Calculated properties

Within DFT (PBEsol), tetragonal Tl2MgSiTe4 [No. 121] (remark: without LO-TO splitting) is found to have a highest Γ-point phonon frequency of 334 cm⁻¹.

SrMg2P2O8 [P-3] was studied in DFT (PBEsol) (remark: without LO-TO splitting), where its highest Γ-point phonon frequency equals 1168 cm⁻¹.

orthorhombic CuNiRu [No. 44] was studied in MACE-MPA-0 (machine-learned potential) (remark: without LO-TO splitting), where its highest Γ-point phonon frequency equals 219 cm⁻¹.

monoclinic CuBaSbTe3 [No. 11] was studied in DFT (PBEsol) (remark: without LO-TO splitting), where its highest Γ-point phonon frequency equals 164 cm⁻¹.

Within DFT (PBEsol), tetragonal Au4VSc [No. 123] (remark: without LO-TO splitting) is found to have a highest Γ-point phonon frequency of 247 cm⁻¹.

CoPdNi3 [R3m] was studied in MACE-MPA-0 (machine-learned potential) (remark: without LO-TO splitting), where its highest Γ-point phonon frequency equals 258 cm⁻¹.

Within PET-OMat-S+D3(BJ) (machine-learned potential), tetragonal Al2CS [No. 122] (remark: without LO-TO splitting) is found to have a highest Γ-point phonon frequency of 768 cm⁻¹.

Within DFT (PBEsol), Sr2Ca6Ir [Fm-3m] (remark: without LO-TO splitting) is found to have a highest Γ-point phonon frequency of 215 cm⁻¹.

Within EAM (force field), trigonal MoTa5 [No. 164] (remark: without LO-TO splitting) is found to have a highest Γ-point phonon frequency of 190 cm⁻¹.

Within PET-OMAD-S (machine-learned potential), Rh2In3 [P-3m1] (remark: without LO-TO splitting) is found to have a highest Γ-point phonon frequency of 203 cm⁻¹.

NiCu5Al6 [Cmmm] was studied in MACE-MPA-0 (machine-learned potential) (remark: without LO-TO splitting), where its highest Γ-point phonon frequency equals 318 cm⁻¹.

Within DFT (PBEsol), hexagonal NiTaSi [No. 189] (remark: without LO-TO splitting) is found to have a highest Γ-point phonon frequency of 435 cm⁻¹.